HfO2, o-phase, Pbca, antipolar, epitaxially strained to the (011) plane of the polar phase at 0% biaxial strain, in its own lowest-energy orientation
functional: r2SCAN+rVV10
Q_Bader(Hf), mean: 2.73 e
Q_Bader(O), mean: -1.37 e

tetragonal (P42/nmc) Hf0.5Zr0.5O2, clamped to the polar phase's (001) plane at +1% biaxial strain, in its own lowest orientation, one quasi-random Hf16Zr16O64 cell
functional: r2SCAN+rVV10
Q_Bader(Hf), mean: 2.73 e
Q_Bader(Zr), mean: 2.69 e
Q_Bader(O), mean: -1.36 e

tetragonal (P42/nmc) HfO2 with N on 3.12% of the anion sites and F on 3.12% of the anion sites, relaxed lattice, Hf32O60N2F2 simulation cell
functional: r2SCAN+rVV10
remark: the tetragonal cell is distorted, and is tetragonal only on average
Q_Bader(Hf), mean: 2.73 e
Q_Bader(O), mean: -1.37 e
Q_Bader(N), mean: -1.76 e
Q_Bader(F), mean: -0.81 e

Hf0.75Zr0.25O2 (Pca2₁), fully relaxed Hf24Zr8O64 supercell, one special quasi-random structure
functional: r2SCAN+rVV10
Q_Bader(Hf), mean: 2.73 e
Q_Bader(Zr), mean: 2.69 e
Q_Bader(O), mean: -1.36 e

O-deficient t-Hf0.5Zr0.5O2 (P42/nmc) with 1.56% of O sites vacant and uncompensated, lattice-matched to the polar phase's (111) plane under +2% biaxial strain, own minimum-energy orientation, cation disorder from a single Hf16Zr16O63 SQS
functional: r2SCAN+rVV10
remark: the tetragonal cell is distorted, and is tetragonal only on average
Q_Bader(Hf), mean: 2.73 e
Q_Bader(Zr), mean: 2.62 e
Q_Bader(O), mean: -1.36 e

tetragonal (P42/nmc) Hf0.25Zr0.75O2 with uncompensated vacancies on 1.56% of the O sites, stress-free, one quasi-random Zr24Hf8O63 cell
functional: r2SCAN+rVV10
Q_Bader(Hf), mean: 2.74 e
Q_Bader(Zr), mean: 2.65 e
Q_Bader(O), mean: -1.36 e

monoclinic HfO2 (P21/c) with uncompensated O vacancies on 3.12% of O sites, constrained to polar-phase (111) (ε_biaxial = -2%), own most stable orientation, Hf32O62 per cell
functional: r2SCAN+rVV10
remark: the monoclinic phase is strongly distorted
Q_Bader(Hf), mean: 2.65 e
Q_Bader(O), mean: -1.37 e

P42/nmc tetragonal HfO2:N (6.25% of anion sites) with charge-compensating V_O (3.12% of O sites), relaxed lattice, Hf32O58N4 simulation cell
functional: r2SCAN+rVV10
remark: the tetragonal cell is distorted, and is tetragonal only on average
Q_Bader(Hf), mean: 2.71 e
Q_Bader(O), mean: -1.37 e
Q_Bader(N), mean: -1.80 e

O-deficient t-Hf0.25Zr0.75O2 (P42/nmc) with 6.25% of O sites vacant and uncompensated, fully relaxed Zr24Hf8O60 supercell, one special quasi-random structure
functional: r2SCAN+rVV10
Q_Bader(Hf), mean: 2.73 e
Q_Bader(Zr), mean: 2.50 e
Q_Bader(O), mean: -1.36 e

monoclinic Hf0.5Zr0.5O2 (P21/c) with uncompensated O vacancies on 3.12% of O sites, lattice-matched to the polar phase's (001) plane under +2% biaxial strain, own minimum-energy orientation, cation disorder from a single Hf16Zr16O62 SQS
functional: r2SCAN+rVV10
Q_Bader(Hf), mean: 2.72 e
Q_Bader(Zr), mean: 2.53 e
Q_Bader(O), mean: -1.35 e

monoclinic P21/c HfO2 with 9.38% anion-site N doping and 4.69% of O sites vacant for charge compensation, relaxed lattice, Hf32O55N6 simulation cell
functional: r2SCAN+rVV10
Q_Bader(Hf), mean: 2.68 e
Q_Bader(O), mean: -1.37 e
Q_Bader(N), mean: -1.77 e

vacancy-compensated Hf-doped rocksalt AlN (Hf on 6.25% and vacancies on 2.08% of all cation sites), fully relaxed Al44Hf3N48 supercell, one special quasi-random structure
functional: r2SCAN+rVV10
Q_Bader(Hf), mean: 2.41 e
Q_Bader(Al), mean: 2.54 e
Q_Bader(N), mean: -2.48 e

substoichiometric polar Pca2_1 HfO2 with uncompensated oxygen vacancies occupying 1.56% of the O sublattice, (111)-oriented layer strained -2% along both in-plane axes, Hf32O63 cell
functional: r2SCAN+rVV10
Q_Bader(Hf), mean: 2.69 e
Q_Bader(O), mean: -1.36 e

tetragonal (P42/nmc) Hf0.25Zr0.75O2, stress-free, one quasi-random Zr24Hf8O64 cell
functional: r2SCAN+rVV10
Q_Bader(Hf), mean: 2.74 e
Q_Bader(Zr), mean: 2.70 e
Q_Bader(O), mean: -1.35 e

monoclinic Hf0.25Zr0.75O2 (P21/c) with uncompensated O vacancies on 3.12% of O sites, fully relaxed Zr24Hf8O62 supercell, one special quasi-random structure
functional: r2SCAN+rVV10
Q_Bader(Hf), mean: 2.72 e
Q_Bader(Zr), mean: 2.58 e
Q_Bader(O), mean: -1.35 e

O-deficient t-Hf0.75Zr0.25O2 (P42/nmc) with 3.12% of O sites vacant and uncompensated, fully relaxed Hf24Zr8O62 supercell, one special quasi-random structure
functional: r2SCAN+rVV10
Q_Bader(Hf), mean: 2.73 e
Q_Bader(Zr), mean: 2.41 e
Q_Bader(O), mean: -1.37 e